DFT results

Within RPBE-D3//r2SCAN+rVV10, SiH2(NEt2)2 adsorbed on α-cristobalite SiO2(101) with 4.9 Si-CH3 per nm² (coverage 0.61 per nm², intact) (remark: not checked against measurements) is found to have an adsorption energy (negative if bound) of -0.60 eV.